Simulation summary

Compound  Space group  Functional  Elastic stiffness c44 [GPa]  VRH Poisson's ratio  Longitudinal sound velocity v_l (polycrystalline) [km/s]  Polycrystalline shear wave velocity [km/s]  θ_D from elastic constants [K]
hexagonal SrAg₄Zn  P6̄m2  SevenNet-0 (machine-learned potential)  13.57  0.373  3.314  1.490  178.6